We ran r²SCAN on the (1 1 0) face of Fr2Ni3Te4 (francium nickel telluride) (space group Fmmm, #69) (8.6 Å thick film) and found that its computed band gap is 0.0 eV.
When a (11-20) surface slab of Rb3HCl2 (approximately 9 Å thick, {110} in cubic notation, with potassium replacing the outermost rubidium) is calculated with GAM, the computed band gap is 2.7 eV.
We ran DFT-LDA on Sr4CaO5 (space group I4/m) and found that its computed band gap is 3.2 eV.
When the (10-10) surface of ScGaAl2O6 (space group P-3m1) (10.9 Å film) is calculated with GGA-PBEsol, the computed band gap is 2.4 eV.
We ran HISS+SOC on the (010) surface of LaPdAuSn2 (space group P21/m) (9.2 Å film) and found that its computed band gap is 0.0 eV.
When Cd2Si2SbAs3 (space group C2, #5) is calculated with HSE12, the computed band gap is 1.4 eV.
When a (1 1 0)-oriented intermetallic VW8 surface (space group I4/mmm, #139) (19.9 Å thick film) is calculated with r2SCAN+rVV10, the computed band gap is 0.0 eV.
When Y2NbVO8 (yttrium niobium vanadium oxide) (space group I-4m2, #119) is calculated with M05, the computed band gap is 6.0 eV.